According to BEEF-vdW, Hf4InC2As (P-6m2, no. 187) has a calculated VBM–CBM gap of 0.00 eV.
At the PBEsol level, Ga4AlN2P3 (R3m, no. 160) (remark: doubtful: it relaxed to a cell whose proportions differ from the given one's by over 8%) shows a D(E) averaged from about 0.4 eV below to about 0.4 eV above EF of 0.070 states/eV per atom.